DFT results

Within PBEsol, NiAl2 [Immm] is found to have a DOS near EF (about ±0.2 eV) of 0.271 states/eV per atom and an average Fermi velocity of 7.600 10⁵ m/s. Within LDA, a (001) slab of ordered Hf0.5Ti0.5N [No. 59] (10.5 Å film) is found to have a DOS near EF (about ±0.2 eV) of 0.417 states/eV per atom. A (100)-oriented slab of Ag2NiSn (about 9 Å thick (on the ordered crystal's own axes), with Co for the outermost Ni) was studied in PBE, where its DOS near EF (about ±0.2 eV) equals 0.738 states/eV per atom, its spin polarisation near the Fermi level equals -27.23 % and its maximum spin magnetic moment on a single atom equals 1.298 μB. A (100) slab of TaMoN [No. 129] (4.6 Å film) was studied in PBEsol, where its DOS near EF (about ±0.2 eV) equals 0.715 states/eV per atom. A (100) slab of PdNiInSb [No. 31] (7.3 Å film) was studied in r²SCAN+rVV10, where its DOS near EF (about ±0.2 eV) equals 0.416 states/eV per atom. A (001)-oriented slab of CuZr2 (about 11 Å thick, with Hf for the outermost Zr) was studied in optB86b-vdW, where its DOS near EF (about ±0.2 eV) equals 1.354 states/eV per atom, its spin polarisation near the Fermi level equals -1.10 % and its maximum spin magnetic moment on a single atom equals 0.471 μB. Within PBEsol, rutile VO2 [No. 136] is found to have a DOS near EF (about ±0.2 eV) of 0.775 states/eV per atom. A (100) slab of CaBe2Ge2 [No. 129] (8.1 Å film) was studied in PBEsol+D3(BJ), where its DOS near EF (about ±0.2 eV) equals 0.258 states/eV per atom. CaCd3 [No. 221] was studied in revPBE, where its DOS near EF (about ±0.2 eV) equals 0.574 states/eV per atom. A (0001)-oriented slab of Mg3Au (about 8 Å thick, with In for the outermost Mg) was studied in LDA+SOC, where its DOS near EF (about ±0.2 eV) equals 0.368 states/eV per atom. A (001) slab of Cu2Al3 [No. 71] (6.9 Å film) was studied in PBEsol, where its DOS near EF (about ±0.2 eV) equals 0.292 states/eV per atom. Within PBEsol, a (110) slab of LiZn [No. 221] (6.4 Å film) is found to have a DOS near EF (about ±0.2 eV) of 0.339 states/eV per atom. A (10-10) film of NbN (about 10 Å thick, with Zr for the outermost Nb) was studied in PBEsol, where its DOS near EF (about ±0.2 eV) equals 0.358 states/eV per atom. Within PBE, a (010) slab of TaWGe2Si2 [No. 38] (7.0 Å film) is found to have a DOS near EF (about ±0.2 eV) of 0.684 states/eV per atom. Within PBEsol, a (001) slab of CrB-type SrSi [No. 63] (12.1 Å film) (remark: doubtful) is found to have a DOS near EF (about ±0.2 eV) of 0.251 states/eV per atom. An atomically thin sheet of TaMoO4 [No. 6] (1 layer) was studied in rSCAN, where its DOS near EF (about ±0.2 eV) equals 0.293 states/eV per atom. Within PBE, a (100)-oriented slab of InSb (about 8 Å thick, with Bi for the outermost Sb) is found to have a DOS near EF (about ±0.2 eV) of 0.512 states/eV per atom. Within PBEsol, a (110) film of Li2AgPb (about 9 Å thick, with Na for the outermost Pb) is found to have a DOS near EF (about ±0.2 eV) of 0.382 states/eV per atom. Within PBE, Zr2NbN3 [No. 164] is found to have a DOS near EF (about ±0.2 eV) of 0.378 states/eV per atom. The (11-20) surface of HfTiVN3 [P3m1] (9.2 Å film) was studied in PBE (remark: doubtful), where its DOS near EF (about ±0.2 eV) equals 0.512 states/eV per atom. The (10-10) surface of NiAs-type PtSn [P63/mmc] (14.3 Å film) was studied in PBEsol, where its DOS near EF (about ±0.2 eV) equals 0.440 states/eV per atom. Within r2SCAN, the (010) surface of marcasite FeTe2 [Pnnm] (12.3 Å film) (remark: doubtful) is found to have a DOS near EF (about ±0.2 eV) of 0.399 states/eV per atom. The (110) surface of B2 TiRu [Pm-3m] (8.7 Å film) was studied in PBE, where its DOS near EF (about ±0.2 eV) equals 0.737 states/eV per atom. PdNiSi2 [Pmmn] was studied in PBEsol, where its DOS near EF (about ±0.2 eV) equals 0.273 states/eV per atom.